Simulation summary

silanol-terminated SiO<sub>2</sub> (α-cristobalite, (101) face) with 4.9 single ≡Si–OH sites per nm², O atom (in Cl3H2HfO3Zr; bonded to Zr and Hf) of the adsorbed product of the step Hf-O-H* + ZrCl4 → Hf-O-ZrCl3* + HCl (earlier: HfCl4 binds at O-H and loses Cl as HCl, then H2O replaces the grafted group's Cl with OH, releasing HCl (three times)), coverage 0.61 per nm²
functional: PBEsol ΔSCF on r2SCAN+rVV10 geometries
remark: its lab check passed, but had no case like this; the product may have lower forms
core-level O 1s binding energy (from the vacuum level of the adsorbate-free surface, calibrated to one measured line): 536.53 eV
core-level O 1s binding-energy shift (relative to the substrate's own line): -1.42 eV